Calculated properties

PrH3 in Pnnm by PBEsol → average volume per atom 10.1 Å³ per atom